InAl3As4 in P2/c was studied in HSE06 hybrid DFT (remark: doubtful: it includes the strain energy of another functional's geometry), where its energy relative to the ordered I4/mmm structure equals -19.25 meV atom⁻¹.
Within EAM (force field), CuMoTi6 in Cmmm, no. 65 is found to have an energy relative to the ordered I4/mmm structure of -24.91 meV atom⁻¹.